1. formation of the CH2I⁺/H⁻ ion pair in electron collisions with free CH3I molecules: B2GP-PLYP-D3(BJ)//ωB97X-D3(BJ) (remark: not checked against measurements) thermodynamic energy threshold E_thr at 0 K 12.00 eV
2. gas-phase dissociative electron attachment e⁻ + RuCpEt(CO)2 → RuEt(CO)2⁻ + Cp: PBE0-D3(BJ)//ωB97X-D3(BJ) (remark: not checked against measurements) thermodynamic energy threshold E_thr at 0 K 2.03 eV
3. the gas-phase dissociative electron attachment e⁻ + RuBr → Ru + Br⁻: r2SCAN-D4//ωB97X-D3(BJ) (remark: not checked against measurements; includes a large, rough spin-orbit shift; an atom's spin-orbit lowering may be too small) thermodynamic energy threshold E_thr at 0 K -0.02 eV
4. the gas-phase dissociative ionization e⁻ + SiHFBr → SiHF + Br⁺ + 2 e⁻: ωB97M-V//ωB97X-D3(BJ) (remark: not checked against measurements) thermodynamic energy threshold E_thr at 0 K 14.19 eV
5. formation of the WClBr⁺/Br⁻ ion pair in electron collisions with free WClBr2 molecules: r2SCAN-D4//ωB97X-D3(BJ) (remark: not checked against measurements) thermodynamic energy threshold E_thr at 0 K 8.41 eV
6. the gas-phase ion-pair formation e⁻ + SiCpH2 → SiH2⁺ + Cp⁻ + e⁻: ωB97M-V//ωB97X-D3(BJ) (remark: not checked against measurements) thermodynamic energy threshold E_thr at 0 K 9.16 eV
7. Br-loss channel forming BI2⁻ in DEA to gaseous BBrI2: r2SCAN-D4//ωB97X-D3(BJ) (remark: not checked against measurements) thermodynamic energy threshold E_thr at 0 K 2.37 eV
8. gas-phase dissociative electron attachment e⁻ + AlMe(OMe)2 → AlMe(OMe)⁻ + OCH3: B2GP-PLYP-D3(BJ)//ωB97X-D3(BJ) (remark: not checked against measurements) thermodynamic energy threshold E_thr at 0 K 3.93 eV
9. gas-phase electron-impact dissociative ionization CrOF2 + e⁻ → F⁺ + CrOF + 2e⁻: CCSD(T)//ωB97X-D3(BJ) (remark: not checked against measurements; some of this molecule's thresholds have a large triples correction) thermodynamic energy threshold E_thr at 0 K 22.38 eV
10. gas-phase ion-pair formation e⁻ + Al(CH2Ph)Cl2 → AlCl2⁻ + CH2Ph⁺ + e⁻: ωB97M-V//ωB97X-D3(BJ) (remark: not checked against measurements) thermodynamic energy threshold E_thr at 0 K 7.84 eV
11. gas-phase dissociative electron attachment e⁻ + Si(OEt)4 → Si(OEt)3⁻ + OEt: r2SCAN-D4//ωB97X-D3(BJ) (remark: not checked against measurements; a structure keeps a stray imaginary mode) thermodynamic energy threshold E_thr at 0 K 3.67 eV
12. formation of the Si(SiH3)⁺/SiH3⁻ ion pair in electron collisions with free Si(SiH3)2 molecules: r2SCAN-D4//ωB97X-D3(BJ) (remark: not checked against measurements) thermodynamic energy threshold E_thr at 0 K 9.15 eV
13. gas-phase dissociative ionization e⁻ + TaO(OMe)3 → Ta(OMe)3⁺ + O + 2 e⁻: ωB97M-V//ωB97X-D3(BJ) (remark: not checked against measurements) thermodynamic energy threshold E_thr at 0 K 13.56 eV
14. the gas-phase dissociative ionization e⁻ + SiF2(NEt2) → SiF2 + NEt2⁺ (rearranged) + 2 e⁻: PBE0-D3(BJ)//ωB97X-D3(BJ) (remark: not checked against measurements) thermodynamic energy threshold E_thr at 0 K 7.25 eV
15. the gas-phase ion-pair formation e⁻ + Ga(OSiH3) → Ga⁺ + SiH3O⁻ + e⁻: r2SCAN-D4//ωB97X-D3(BJ) (remark: not checked against measurements) thermodynamic energy threshold E_thr at 0 K 7.98 eV
16. the gas-phase dissociative electron attachment e⁻ + Mo(CO)3(PH3) → Mo(CO)3⁻ + PH3: B2GP-PLYP-D3(BJ)//ωB97X-D3(BJ) (remark: not checked against measurements) thermodynamic energy threshold E_thr at 0 K 0.10 eV
17. the gas-phase dissociative ionization e⁻ + WMe → W⁺ + CH3 + 2 e⁻: CCSD(T)//ωB97X-D3(BJ) (remark: not checked against measurements) thermodynamic energy threshold E_thr at 0 K 10.23 eV
18. the gas-phase dissociative electron attachment e⁻ + V(SH) → V⁻ + SH: CCSD(T)//ωB97X-D3(BJ) (remark: not checked against measurements) thermodynamic energy threshold E_thr at 0 K 2.67 eV
19. gas-phase dissociative ionization e⁻ + TeEtCl → TeCl + C2H5⁺ + 2 e⁻: ωB97M-V//ωB97X-D3(BJ) (remark: not checked against measurements) thermodynamic energy threshold E_thr at 0 K 10.15 eV
20. gas-phase reaction e + Ir(CO)(N2) → N2⁺ + Ir(CO) + 2e: PBE0-D3(BJ)//ωB97X-D3(BJ) (remark: not checked against measurements) thermodynamic energy threshold E_thr at 0 K 16.95 eV
21. formation of the WS⁺/S⁻ ion pair in electron collisions with free WS2 molecules: B2GP-PLYP-D3(BJ)//ωB97X-D3(BJ) (remark: not checked against measurements; a ground state's spin is unsure; spin-contaminated) thermodynamic energy threshold E_thr at 0 K 10.88 eV
22. gas-phase reaction e + BCl3(NH3) → NH3⁺ + BCl3 + 2e: ωB97M-V//ωB97X-D3(BJ) (remark: not checked against measurements) thermodynamic energy threshold E_thr at 0 K 11.11 eV
23. the gas-phase ion-pair formation e⁻ + RhF2(OH) → RhF(OH)⁺ + F⁻ + e⁻: r2SCAN-D4//ωB97X-D3(BJ) (remark: not checked against measurements) thermodynamic energy threshold E_thr at 0 K 9.89 eV
24. gas-phase electron-impact dissociative ionization MoCl3Br2 + e⁻ → Cl⁺ + MoCl2Br2 + 2e⁻: r2SCAN-D4//ωB97X-D3(BJ) (remark: not checked against measurements) thermodynamic energy threshold E_thr at 0 K 15.08 eV